{"formula": "Nb₄MoSi", "sg": "Cmmm", "xc": "r²SCAN", "average distance from Mo to its 14 nearest neighbors [Å]": 2.939}